Calculated properties

r2SCAN gives MgAg2GeS4 (No. 31) (at 300 K) a lattice thermal conductivity κ_L of 1.0 W m-1 K-1, a lattice contribution to thermal conductivity in the isotopically pure limit of 1.0 W m-1 K-1, a phonon thermal conductivity κ_ph in grains of size 100 nm of 0.75 W m-1 K-1, a phononic thermal diffusivity of 0.61 mm²/s, a volumetric heat capacity at constant volume of 1.68 MJ/(m³ K) and a heat-capacity-weighted anharmonic linewidth-to-frequency ratio in percent of 4.3.
r2SCAN+rVV10 predicts that NbAg3Se4 (No. 215) (at 600 K) has a lattice thermal conductivity κ_L of 0.71 W m-1 K-1, a lattice contribution to thermal conductivity in the isotopically pure limit of 0.71 W m-1 K-1, a phonon thermal conductivity κ_ph in grains of size 100 nm of 0.56 W m-1 K-1, a phononic thermal diffusivity of 0.50 mm²/s, a volumetric heat capacity at constant volume of 1.42 MJ/(m³ K) and a heat-capacity-weighted anharmonic linewidth-to-frequency ratio in percent of 7.8.
r2SCAN predicts that WZnN2 (No. 186) (at 600 K) has a lattice thermal conductivity κ_L of 11 W m-1 K-1, a lattice contribution to thermal conductivity in the isotopically pure limit of 11 W m-1 K-1, a phonon thermal conductivity κ_ph in grains of size 100 nm of 8.7 W m-1 K-1, a phononic thermal diffusivity of 3.2 mm²/s, a volumetric heat capacity at constant volume of 3.58 MJ/(m³ K) and a heat-capacity-weighted anharmonic linewidth-to-frequency ratio in percent of 2.7.
r2SCAN predicts that YbNa2GeO4 (No. 121) (at 600 K) has a lattice thermal conductivity κ_L of 2.9 W m-1 K-1, a lattice contribution to thermal conductivity in the isotopically pure limit of 2.9 W m-1 K-1, a phonon thermal conductivity κ_ph in grains of size 100 nm of 2.3 W m-1 K-1, a phononic thermal diffusivity of 1.1 mm²/s, a volumetric heat capacity at constant volume of 2.61 MJ/(m³ K) and a heat-capacity-weighted anharmonic linewidth-to-frequency ratio in percent of 5.0.
r2SCAN predicts that NbYN2 (No. 194) (at 600 K) has an a-axis lattice thermal conductivity of 39 W m-1 K-1, a lattice thermal conductivity along the b axis of 39 W m-1 K-1 and a c-axis phonon thermal conductivity k_ph of 24 W m-1 K-1.
r2SCAN predicts that Zr2FeS4 (No. 8) (at 600 K) has an a-axis lattice thermal conductivity of 4.2 W m-1 K-1, a lattice thermal conductivity along the b axis of 6.8 W m-1 K-1 and a c-axis phonon thermal conductivity k_ph of 5.3 W m-1 K-1.
r2SCAN gives GaCa6N5 (No. 193) (at 300 K) a lattice thermal conductivity κ_L of 3.6 W m-1 K-1, a lattice contribution to thermal conductivity in the isotopically pure limit of 3.7 W m-1 K-1, a phonon thermal conductivity κ_ph in grains of size 100 nm of 3.1 W m-1 K-1, a phononic thermal diffusivity of 1.8 mm²/s, a volumetric heat capacity at constant volume of 2.00 MJ/(m³ K) and a heat-capacity-weighted anharmonic linewidth-to-frequency ratio in percent of 3.2.
r2SCAN+rVV10 gives GdNaSe2 (No. 166) (at 300 K) an a-axis lattice thermal conductivity of 4.9 W m-1 K-1, a lattice thermal conductivity along the b axis of 4.9 W m-1 K-1 and a c-axis phonon thermal conductivity k_ph of 1.6 W m-1 K-1.
r2SCAN+U gives Co5Sr6O15 (No. 5) (at 300 K) an a-axis lattice thermal conductivity of 3.9 W m-1 K-1, a lattice thermal conductivity along the b axis of 1.4 W m-1 K-1 and a c-axis phonon thermal conductivity k_ph of 2.8 W m-1 K-1.
r2SCAN predicts that Mg2PdO4 (Imma) (at 300 K) has a lattice thermal conductivity κ_L of 39 W m-1 K-1, a lattice contribution to thermal conductivity in the isotopically pure limit of 41 W m-1 K-1, a phonon thermal conductivity κ_ph in grains of size 100 nm of 17 W m-1 K-1, a phononic thermal diffusivity of 14 mm²/s, a volumetric heat capacity at constant volume of 2.75 MJ/(m³ K) and a heat-capacity-weighted anharmonic linewidth-to-frequency ratio in percent of 0.61.
r2SCAN gives B6C (R-3m) (at 600 K) an a-axis lattice thermal conductivity of 54 W m-1 K-1, a lattice thermal conductivity along the b axis of 54 W m-1 K-1 and a c-axis phonon thermal conductivity k_ph of 35 W m-1 K-1.
r2SCAN+U predicts that Ba4Mn2O7 (Cmce) (at 600 K) has a lattice thermal conductivity κ_L of 2.6 W m-1 K-1, a lattice contribution to thermal conductivity in the isotopically pure limit of 2.6 W m-1 K-1, a phonon thermal conductivity κ_ph in grains of size 100 nm of 2.0 W m-1 K-1, a phononic thermal diffusivity of 1.1 mm²/s, a volumetric heat capacity at constant volume of 2.43 MJ/(m³ K) and a heat-capacity-weighted anharmonic linewidth-to-frequency ratio in percent of 4.8.
r2SCAN+U gives InNiCuF6 (No. 163) (at 300 K) an a-axis lattice thermal conductivity of 1.3 W m-1 K-1, a lattice thermal conductivity along the b axis of 1.3 W m-1 K-1 and a c-axis phonon thermal conductivity k_ph of 0.89 W m-1 K-1.
r2SCAN gives In2BaO4 (No. 62) (at 300 K) an a-axis lattice thermal conductivity of 5.2 W m-1 K-1, a lattice thermal conductivity along the b axis of 9.3 W m-1 K-1 and a c-axis phonon thermal conductivity k_ph of 4.1 W m-1 K-1.
r2SCAN+rVV10 gives Ba2SiTe2S2 (No. 11) (at 300 K) an a-axis lattice thermal conductivity of 1.2 W m-1 K-1, a lattice thermal conductivity along the b axis of 1.9 W m-1 K-1 and a c-axis phonon thermal conductivity k_ph of 1.3 W m-1 K-1.
r2SCAN+U gives Cr2PtO6 (No. 58) (at 600 K) a lattice thermal conductivity κ_L of 12 W m-1 K-1, a lattice contribution to thermal conductivity in the isotopically pure limit of 12 W m-1 K-1, a phonon thermal conductivity κ_ph in grains of size 100 nm of 7.4 W m-1 K-1, a phononic thermal diffusivity of 3.3 mm²/s, a volumetric heat capacity at constant volume of 3.62 MJ/(m³ K) and a heat-capacity-weighted anharmonic linewidth-to-frequency ratio in percent of 1.6.